Calculated properties

ZrTi₅N₆ (space group C2/m) (+1% biaxial strain in the (001) plane) was studied in GGA-PBEsol, where its electronic DOS in a window of about ±0.4 eV centered on the Fermi energy equals 0.429 states/eV per atom.